Calculated properties

| Crystal | Space group | Case | Functional | Result |
|---|---|---|---|---|
| Zr | P63/mmc | Cr on Zr's site | r2SCAN | atomic magnetic moment of chromium 3.66 μ_B; relaxation volume -7.3 Å^3; nearest Cr–Zr separation 3.13 Å |
| Nb2N | P-31m | vacancy-assisted chromium migration, on the Nb sublattice, in a pair with one Nb vacancy | PBEsol on r²SCAN geometries | μ(Cr) at the transition state 0 μ_B |
| NbC | Fm-3m | vacancy-assisted chromium migration, on the Nb sublattice, in a pair with one Nb vacancy | optB86b-vdW on r²SCAN geometries | μ(Cr) at the transition state 0.11 μ_B |